{"compound": "La-Au-In compound LaAu2In3", "space_group": "C2/m", "method": "r²SCAN", "V/N [Å³/atom]": 24}
{"compound": "ordered In0.25Al0.75As", "space_group": "P-43m", "method": "derived from HSE06, and from the study of doping limits (r²SCAN+rVV10, against HSE06's band edges)", "energy difference between the n-type and p-type doping limits [eV]": 2.51}
{"compound": "strontium magnesium germanide (Sr3Mg4Ge4)", "space_group": "Immm", "system": "(110) facet", "method": "r²SCAN", "γ_surf [J/m^2]": 0.8}
{"compound": "Zn16VW7O32", "space_group": "C2", "method": "r²SCANh", "magnetic moment [Bohr magnetons per atom]": 0.0}
{"compound": "CuSe6Br2", "space_group": "P-1", "method": "r²SCAN", "magnetic moment [Bohr magnetons per atom]": 0.0}
{"compound": "D03 NdMg3", "system": "hydrogen interstitial defect", "method": "r²SCAN", "remark": "4f moments left out", "interstitial hydrogen binding energy [eV]": 0.20, "excess volume of the cell with one added H atom over the pristine cell [Å3]": -0.6, "difference in total cell magnetic moment (with minus without one interstitial H atom) [Bohr magnetons]": 0.00}
{"compound": "ordered Sn0.5Ge0.25Si0.25", "space_group": "I-42d", "system": "zinc interstitial defect", "method": "r²SCAN", "remark": "may include the filling of a band", "interstitial zinc binding energy [eV]": -1.73, "voltage for inserting one zinc atom [V]": -0.86}
{"compound": "Sr-Mg-Zn compound SrMg9Zn2", "space_group": "I41/amd", "method": "r²SCAN", "magnetic moment [Bohr magnetons per atom]": 0.0}